Computed values

| Formula | Space group | System | Method | Remark | Result | experiment |
|---|---|---|---|---|---|---|
| PbSnSi | P3m1 | - | DFT (PBEsol) | doubtful: it includes the strain energy of another functional's geometry | ΔHf 0.3 eV per atom | - |
| Pt4GeSi3 | Pm | - | DFT-LDA | - | electronic density of states near the Fermi level (within about 0.2 eV) 0.234 states/eV per atom | - |
| In2GaAlO6 | Cm | +1% biaxial strain in the (001) plane | DFT (PBEsol) | - | conduction-band effective mass 0.21 mₑ | - |
| TiZr4N5 | R-3m | - | DFT-LDA | doubtful: it includes the strain energy of another functional's geometry | ΔHf -2.1 eV per atom | - |
| NaCl-type tin monosulfide | - | - | PET-OMAD-S (machine-learned potential) | - | compression modulus 62 GPa | SnS (alpha): bulk modulus = 36.6 GPa |
| ReMo3S8 | P-6m2 | +2.4% (0001) biaxial strain, out-of-plane dimension fixed | PBE+D3(BJ) | - | electronic density of states near the Fermi level (within about 0.4 eV) 0.281 states/eV per atom; total energy per atom referenced to zero strain 12.25 meV atom⁻¹; mean in-plane stress σ∥ (positive = tensile) 4.476 GPa | - |
| MoSeTe | P6_3mc | biaxially strained by +0.5% in the (0001) plane | PBE+D3(BJ) | - | calculated band gap Eg 0.5 eV | - |
| PdPt2Ti | P4mm | - | SCAN | doubtful: it includes the strain energy of another functional's geometry | ΔHf -0.6 eV per atom | - |
| SnCdS2 | - | sheet, on the lattice of SnCdSe2 | DFT (PBEsol) | - | calculated min. direct gap 1.779 eV | - |
| cubic perovskite cesium copper trichloride | - | - | PBE+D3 | - | Poisson's ratio (Voigt–Reuss–Hill average) 0.288; vL (polycrystal) 3.917 km/s; polycrystalline shear wave velocity 2.137 km/s; Debye temperature ΘD from the average sound velocity 244.1 K | CsCuCl3 (hexagonal perovskite, high-temperature phase, P63/mmc): transverse speed of sound = 440 m/s, or 0.44 km/s (434 K, soft c44 mode, long-wavelength limit, just above Jahn-Teller transition, approximate, inelastic neutron scattering) |
| SnCuAg2 | P2_1/m | biaxially strained by +3% in the (001) plane | DFT (PBEsol) | doubtful | total energy per atom referenced to zero strain 6.684 meV atom⁻¹ | - |
| Al6AsP2Sb3 | Cm | uniaxially strained by -0.8% along [001] | DFT (PBE) | - | conduction-band effective mass 0.13 mₑ | - |
| AlV3O6 | R3 | +1.2% uniaxial strain along [0001] | DFT (PBE) | - | lattice parameter a 4.952 Å; lattice constant c 13.98 Å; density 4.629 g/cc; average distance from each atom to its closest neighbor 1.940 Å; minimum first-shell coordination distance d_min of Al 1.876 Å; first-shell Al bond distance (max.) 2.009 Å | - |
| KNa2S3 | Amm2 | [100] axis strained by +2.25%, remaining dimensions unchanged | PET-OMAD-S (machine-learned potential) | - | total energy per atom referenced to zero strain 1.399 meV atom⁻¹; axial stress under uniaxial loading (tensile positive) 0.777 GPa | - |
| Pt3Se2Te4 | C2/m | C2/m order with 50% unlike pairs | MACE-MPA-0 (machine-learned potential) | doubtful: it includes the strain energy of another functional's geometry | ΔHf -0.4 eV per atom | - |
| AlGaInP3 | P3m1 | biaxially strained by +1% in the (0001) plane | PET-OMAD-S+D3(BJ) (machine-learned potential) | - | volume per atom 22 Å^3/atom | - |
| ZnPbCs2Br6 | P4/mmm | - | DFT (PBE) | - | directionally averaged hole effective mass (harmonic mean) 0.219 mₑ | - |
| Y2GeSiO7 | Cm | - | r2SCAN meta-GGA | - | calculated band gap Eg 5.2 eV | - |
| iron | Fm-3m | (001)-layered antiferromagnetic order | r2SCAN+rVV10 | doubtful | magnetization M 0.0 μB per atom | Fe (α, bcc): saturation moment per atom = 2.2 μB (low temperature) |
| orthorhombic zinc silicon nitride | Pna2_1 | biaxially strained by +2.4% in the (010) plane | r2SCAN meta-GGA | - | volume per atom 11 Å^3/atom | - |
| FeKSe2 | C2/c | - | DFT (PBE) | not the ground state | lattice parameter a 7.337 Å; lattice constant b 11.69 Å; lattice constant c 5.600 Å; density 3.784 g/cc; average distance from each atom to its closest neighbor 2.618 Å; interaxial angle β in the conventional cell 112.5 ° | - |
| BiFe2AsO6 | R3 | - | PET-OMat-S (machine-learned potential) | - | compression modulus 57 GPa | - |
| ZnMg3O4 | Cmmm | uniaxially strained by -2.4% along [010] | DFT (PBE) | - | calculated min. direct gap 3.189 eV | - |
| MoWC2 | Pmm2 | - | SevenNet-l3i5 (machine-learned potential) | - | volume per atom 11 Å^3/atom | - |